## MgPd5Ga2 (I4/mmm), with the lattice vectors of MgPd5Cd2
PBEsol results
density of states within about 0.2 eV of the Fermi level: 0.389 states/eV per atom
shear modulus (Hill average): 36.12 GPa
Young's modulus (Hill average): 96.80 GPa
elastic constant C11: 149.1 GPa
elastic constant C12: 62.50 GPa
elastic constant C13: 90.94 GPa